First-principles data

At the HSE06 level, BeAg2TiSe4 in I-4 (at 2 GPa) shows a minimum optical phonon frequency ω$_{min}$ at the Γ point (imaginary modes negative) of 28.83 cm-1.
At the PBEsol level, BiOS in I4/mmm, no. 139 shows a formation energy from the elements of -0.88 eV/atom.